First-principles data

- rutile tin dioxide (#136), Ta–vacancy complex (TaSn–VSn), charge -2, spin 1/2, about C1 symmetry, nucleus: Sn with 6 O at 2.02 to 2.08 Å, 2.07 Å from the atom with the most spin: DD-PBE0 on HSE06 geometries (remark: the isotropic part lacks core polarization) isotropic ¹¹⁹Sn hyperfine coupling constant A_iso 240 MHz, anisotropic ¹¹⁹Sn hyperfine coupling constant b (A∥ = a + 2b) 5.33 MHz